formula; space group; case; theory; remark; result; experiment
MnFeGe; No. 59; -; r2SCAN; -; cell volume per atom 13.4 Å³ per atom; -
Ti9In2GaN3; No. 164; -; PBEsol; -; "average DOS within approximately ±0.4 eV of the Fermi level 1.085 states/eV per atom; E_mix (ref. Ti3InN and Ti3GaN, both Pm-3m) 3.395 meV per atom"; -
CuSiO3; Pmma; Fe substituting for Cu, 1 in 8; HSE06; not the ground state; "calculated energy of the lowest unoccupied state relative to the highest occupied state 2.108 eV; net spin magnetization integrated over the cell 11 μ_B; largest atomic spin magnetic moment 3.520 μ_B"; -
TaNbC; No. 156; -; SevenNet-0 (machine-learned potential); -; cell volume per atom 14.2 Å³ per atom; -
MnCuO2; No. 98; -; WC; -; net magnetic moment μ 0.86 Bohr magnetons per atom; -
wurtzite InSb; -; -; vdW-DF2; -; calculated energy of the lowest unoccupied state relative to the highest occupied state 0.000 eV; -
(110)-oriented Ir3CoSi2 surface; No. 26; film 3.5 angstroms in thickness; HSE06; doubtful: it includes the strain energy of another functional's geometry; surface formation energy 2.38 J m⁻²; -
wolframite-type ZnMoO4; -; Se replacing Zn, on 1 of 4 sublattice sites; HISS; -; "calculated maximum bandgap in the neighbourhood of the Fermi energy 2.915 eV; calculated energy of the lowest unoccupied state relative to the highest occupied state 2.915 eV; net spin magnetization integrated over the cell 2 μ_B"; undoped ZnMoO4 (wolframite, P2/c): band gap 3.22 eV
VMo5; No. 65; -; r2SCAN; -; average DOS within approximately ±0.2 eV of the Fermi level 0.501 states/eV per atom; -
Hf2ZrS4Te2; No. 12; freestanding sheet, 2 ML; rVV10; -; electron work function 5.15 eV; -
NbWMo14; No. 123; -; HISS; -; average DOS within approximately ±0.4 eV of the Fermi level 0.376 states/eV per atom; -
Hf5Ru6Sn; No. 71; neutral Ru vacancy (14-fold site), 24-atom supercell; BEEF-vdW; -; average DOS within approximately ±0.4 eV of the Fermi level 0.346 states/eV per atom; -
La5Sb3Br; No. 193; -; r2SCAN; -; average DOS within approximately ±0.4 eV of the Fermi level 0.729 states/eV per atom; -
(101)-oriented Ba2CaCu2ZnO6 surface; No. 123; film 7.3 angstroms in thickness; EV93; -; electron work function 3.20 eV; -
SnGe6Si; No. 156; Bi replacing Ge (site 8 of 12), on 1 of 36 sublattice sites; r2SCAN; doubtful: two programs disagree under PBEsol; unit-cell edge length c 26.87 Å; -
Cs3KTa3BiO12; No. 166; -; MACE-MPA-0 (machine-learned potential); -; cell volume per atom 14.8 Å³ per atom; -
(100)-oriented In3B2PAs4 surface; No. 44; film 7.6 angstroms in thickness; r2SCAN; -; electron work function 4.51 eV; -
Pd2Sn4Sb; R-3m; neutral Sn-on-Sb antisite, 28-atom cell, from the pure elements; LAK; doubtful: it includes the strain energy of another functional's geometry; defect formation enthalpy ΔHf -0.06 eV; -
Nb2VNi; Ama2; -; r2SCAN; -; mean separation ⟨d⟩ between niobium and its 14 closest neighbors 2.873 Å; -
Ba2Pd3Ga4Sn; No. 21; -; PBEsol; -; "cell parameter a 6.283 Å; lattice constant b 6.327 Å; unit-cell edge length c 10.84 Å"; -
Mg2Zn2Al; P4/mbm; (100) surface, 6.6 Å film; HSE06; -; electron work function 3.70 eV; -
FePtNi; C2; (001) surface, 10.6 Å film; HSE03; doubtful: the run may have ended in a false, metastable or unconverged electronic or spin state; electron work function 4.70 eV; -
Y4SnBi2; I-42d; -; AM05; -; average DOS within approximately ±0.4 eV of the Fermi level 0.875 states/eV per atom; -
NbNiAs; -; (100)-oriented film, ~9 Å thick, outermost As replaced by Sb; HISS+SOC; -; average DOS within approximately ±0.2 eV of the Fermi level 0.365 states/eV per atom; -
ZnB2C8N8; -; neutral C vacancy (site 1 of 2) in a sheet, 19-atom supercell; PBEsol; doubtful; conduction band minimum below the vacuum level 6.21 eV; -
famatinite Cu3SbS4; No. 121; -; LDA; -; average DOS within approximately ±0.4 eV of the Fermi level 0.298 states/eV per atom; -
TiAu2; No. 139; Pd replacing Au, on 1 of 18 sublattice sites; PBEsol+DMFT; -; "largest local d moment surviving at long times in the paramagnet 0.393 μ_B; instantaneous d-shell moment (maximum over sites) 1.683 μ_B"; -
(110)-oriented Hg2STe surface; No. 122; film 8.8 angstroms in thickness; N12-SX; -; calculated minimum direct band gap 1.442 eV; -
BiTaO4; No. 2; Ge replacing Ta (site 1 of 2), on 1 of 4 sublattice sites; r2SCAN; -; substitution energy 6.75 eV; -
Cd2HgSSe2; P3m1; Sb substituting for Se (next to 1 Cd and 3 Hg), 1 in 8; GAM; doubtful: the moment doesn't fit the electron count, so bands are partly filled on this k-mesh; "net spin magnetization integrated over the cell 0.666 μ_B; largest atomic spin magnetic moment 0.124 μ_B"; -
Ca3Pd; No. 62; -; TM; -; average DOS within approximately ±0.4 eV of the Fermi level 0.685 states/eV per atom; -
W3AgRh8; No. 2; middle pair; rev-vdW-DF2; -; average DOS within approximately ±0.4 eV of the Fermi level 0.710 states/eV per atom; -